Calculated properties

crystal & system & method & remark & quadrupole coupling eQVzz/h of ⁶³Cu [MHz] & field-gradient asymmetry η \\
\hline
α-alumina & complex of copper in an interstitial position and a lanthanum-on-aluminum substitution (Cu_{i}–La_{Al}), charge +3, spin 1, about C1 symmetry, nucleus: Cu with 6 O at 1.87 to 1.93 Å and 1 Al at 2.27 Å, part of the defect and with the most spin & HSE & not checked against measurements & 13.3 & 0.14 \\